Task: estimate the r²SCAN result for a Zn atom (bonded to 4 O; 3.15 Å from the defect) at an O vacancy (charge 0; the missing O was bonded to 1 Ga and 2 Zn; nearest metals Zn at 1.6 Å, Zn at 1.6 Å, Ga at 1.6 Å, Zn at 3.2 Å and Zn at 3.4 Å) in amorphous Ga-Zn-O with Ga:Zn = 1:5 (remark: such values missed their lab check; a learned potential made the glass; the sign means little, as η is near 1).
Answer: quadrupole coupling C_Q of ⁶⁷Zn -22.0 MHz and field-gradient asymmetry η 0.91